{"compound": "O dangling bond (backed by one Si) with Cl in place of the O near the interface of SiO2 on Si(001) (model 3)", "system": "5.4 Å deep in a-SiO2, measured from interface 1", "method": "DFT-HSE06", "remark": "one site in one model; not checked against measurements", "passivation reaction energy (negative if exothermic) exchanging atoms with Cl2 molecules and O2 molecules (Fermi level at mid-gap of Si) [eV]": -0.51}